Computed values

| Formula | System | Method | Remark | IAO atomic charge of zirconium in the electronic ground state [e] |
|---|---|---|---|---|
| amorphous ZrO2 on amorphous Al2O3 | Zr atom (bonded to 5 O at 1.97 to 2.26 Å and 1 H at 1.97 Å; bonded to the added H; 0.9 Å into the amorphous ZrO2 from the interface) at interstitial H (charge -1; 0.1 Å into the amorphous Al2O3 from the interface) in a stack | HSE06 | one small model of the interface | 1.54 |